DFT results

When GaAlAsSb (#156) is calculated with DFT-LDA, the K_0 is 64 GPa.